First-principles data

GeSiO₄ in No. 4 (-3.6% biaxial strain in the (100) plane, other dimensions held) was studied in DFT-PBE (remark: doubtful), where its hole mass (harmonic mean over directions) equals 2.689 m_e.
AlGa₃P₄ in No. 215 (on the lattice of AlIn3P4) was studied in DFT-r2SCAN, where its hole mass (harmonic mean over directions) equals 0.181 m_e.
Sn₇GeO₈ in No. 8 was studied in vdW-DF-C09 (remark: doubtful: it relaxed to a cell whose proportions differ from the given one's by over 8%), where its hole mass (harmonic mean over directions) equals 0.979 m_e.
Within SCAN, Sr₂HfTiO₆ in No. 25 (-3% biaxial strain in the (001) plane) (remark: doubtful) is found to have a hole mass (harmonic mean over directions) of 1.364 m_e.